AlInGa2Sb4 (space group Pm) (3 + 3 superlattice) was studied in PBEsol, where its volume equals 30.2 Å³/atom.